Simulation summary

| crystal | theory | interlayer binding energy [meV Å⁻²] | interlayer separation [Å] | interface dipole (ID) [eV] |
|---|---|---|---|---|
| ZrS2 on ZrSe2 | r²SCAN+rVV10 | 13.7 | 3.34 | 0.0132 |
| PtSeTe/MoSTe van der Waals heterostructure | r²SCAN+rVV10 | 15.7 | 3.93 | 0.118 |
| HfSe₂/ZrSe₂ van der Waals heterostructure | r²SCAN+rVV10 | 13.8 | 3.42 | -0.0316 |
| CdCl₂/SnS₂ van der Waals heterostructure | r²SCAN+rVV10 | 10.3 | 3.38 | -0.0381 |